Computed values

formula & space group & system & functional & E$_{vac}$ − E$_{VBM}$ [eV] \\
\hline
NaGeBiTe3 & P3m1 & (11-20) surface, 10.8 Å film & HISS & 5.18 \\
RbNa$_{2}$AuO$_{2}$ & Pnnm & (001) surface, thickness t = 10.1 Å & r2SCAN & 3.18 \\
LaAlWO$_{6}$ & P312 & (11$\bar{2}$0) surface, thickness t = 10.1 Å & r2SCAN+D3(BJ) & 7.26 \\
Hf2TiS5Se & Cm & sheet, 3 layers & HSE06+D3 & 6.50 \\